Calculated properties

Q: What does DD-r2SCAN give for interstitial O in GaN (spin magnetic moments of 1 and 0 μB in charge states -1 and -2, respectively, metastable in charge state -2) (remark: one charge is never the lowest (negative U); from an extrapolated curve; such barriers missed their lab check, and real ones can be far lower)?
A: The hole capture barrier Eb (classical, CCD, initial charge state q = -2) is 1.34 eV.

Q: What does DD-r2SCAN give for interstitial Au in 4H-SiC (P63mc) (spin magnetic moments of 1 and 0 μB in charge states 0 and -1, respectively, metastable in charge state 0) (remark: one charge is never the lowest (negative U); such barriers missed their lab check, and real ones can be far lower)?
A: The classical e⁻ capture barrier (CCD curve crossing, q_initial = 0) is 0.34 eV, the Marcus barrier for electron capture in charge state 0 is 0.23 eV and the Marcus barrier height for hole trapping at the defect with charge -1 is 1.86 eV.

Task: estimate the DD-r2SCAN result for an Ir substitutional on Hf in monoclinic HfO2 (P21/c) (total magnetization (μB): 0 for q = +1, 1 for q = 0) (remark: the spin is unsure; a lower electronic state was found; the host also self-traps holes; such barriers missed their lab check, and real ones can be far lower).
Answer: hole capture barrier Eb (classical, CCD, initial charge state q = 0) 0.09 eV and Marcus barrier height for hole trapping at the defect with charge 0 0.03 eV

Q: What does DD-r2SCAN give for a substitutional Sc impurity in Si (spin magnetic moments of 0 and 1 μB in charge states +1 and 0, respectively, metastable in charge state 0) (remark: it has rearranged away from the named sites; from an extrapolated curve; such barriers missed their lab check, and real ones can be far lower)?
A: The hole capture barrier Eb (classical, CCD, initial charge state q = 0) is 0.23 eV.